compound, symmetry, case, functional, remark, result
RbMg4Sb3, R-3m, "neutral Mg vacancy (3-fold site), 32-atom cell, from the pure elements", DFT (LDA), doubtful: it includes the strain energy of another functional's geometry, energy of formation 2.49 eV
Au2Cu, -, "(001) slab, ~11 Å thick, outermost Au replaced by Ag", hybrid DFT (HSE06), -, work function φ 4.17 eV